VASP (LDA) run on Hg recoil in GaP under −2.5% strain finished: least electron energy that displaces = 660 keV, energy of the Frenkel pair = 4.99 eV, barrier against return = 0.235 eV, pair's relaxation volume = -7.97 Å³